ordered GaP0.2Sb0.8 in No. 82 / DFT (PBEsol) / hole eff. mass (directional harmonic avg.): 0.052 m0 / polycrystalline shear modulus in the Voigt-Reuss-Hill approximation: 34.73 GPa / E_Hill: 86.63 GPa / stiffness matrix element C11: 96.71 GPa / stiffness matrix element C12: 33.63 GPa